crystal  system  theory  remark  transition level above valence band of GaAs (-2/-3) [eV]
near-interfacial As vacancy in the Al₂O₃/GaAs(001) heterostructure (Ga-terminated substrate)  1.7 Å deep in GaAs, from interface 1 at its cation-terminated top (001) face bordering Al₂O₃  r²SCAN  one site in one model; a metastable level in HSE06; the defect moves or rebonds away from this site; the same calculation in HSE06 missed its lab check  0.49